Computed values

K (space group Im-3m) by vdW-DF2 → longitudinal sound speed 2.43 km s⁻¹, transverse sound speed cT 1.12 km s⁻¹, θD 83.8 K [measured: longitudinal speed of sound = 2.23 km/s (298 K), transverse speed of sound = 1230 m/s (at 12 MHz), Debye temperature = 90 K (approximate value)]